formula  symmetry  case  theory  remark  ΔE_sub [eV]
SnSSe  P2/m  I-for-Se substitution (I_Se), site fraction 1/8  r2SCAN+D3(BJ)  -  0.27
perovskite potassium magnesium fluoride  -  Sb-for-Mg substitution (Sb_Mg), site fraction 1/8  DFT (PBEsol)  -  8.80
AlIn5As6  P1  Pb-for-In substitution (Pb_In) (site 2 of 5), site fraction 1/10  DFT (r2SCAN)  doubtful  1.38
AlGaN2  Pmc21  Hg-for-Ga substitution (Hg_Ga), site fraction 1/8  DFT (PBE)  doubtful: it includes the strain energy of another functional's geometry  5.08
rutile-type iridium oxide  -  Fe-for-Ir substitution (Fe_Ir), site fraction 1/8  BLYP  doubtful: it includes the strain energy of another functional's geometry  -1.23
GeSi5  P3m1  In-for-Ge substitution (In_Ge) (site 2 of 2), site fraction 1/6  PET-OMAD-S (machine-learned potential)  -  1.18
ZnSiN2 (zinc silicon nitride)  R3m  S-for-N substitution (S_N) (next to 1 Si), site fraction 1/14  MACE-MPA-0 (machine-learned potential)  -  1.38
NiCo2Si6  P-3m1  Ga-for-Si substitution (Ga_Si) (next to 4 Co), site fraction 1/24  DFT (PBEsol)  -  0.78
BaLiP  P31m  Se-for-P substitution (Se_P) (next to 3 Ba and 6 Li), site fraction 1/9  r2SCAN+rVV10  -  -0.44
BiSb3Se6  -  Sn-for-Sb substitution (Sn_Sb) (site 1 of 3) in a sheet, site fraction 1/6  MACE-MPA-0 (machine-learned potential)  -  -0.37
In2PSb  R3m  Sn-for-Sb substitution (Sn_Sb), site fraction 1/7  PET-MAD-S 1.6 (machine-learned potential)  -  0.92
ilmenite NaBiO3  R-3  Hg substituting for Na, 1 in 6  MACE-MPA-0 (machine-learned potential)  -  2.32